{"compound": "(101) surface of α-cristobalite SiO2 with 4.9 Q³ silanols/nm²", "system": "band of the bend of OH bonded to Si (one mode per cell) at the reacting site after the step O-H* + Ir(EtCp)(cod) → O-Ir(cod)* + EtCpH (cod = 1,5-cyclooctadiene), cell area 1.6 nm²", "method": "r2SCAN+rVV10", "remark": "such values missed their lab check in r2SCAN+rVV10; the product may have lower forms", "wave number (harmonic) [1/cm]": 1050}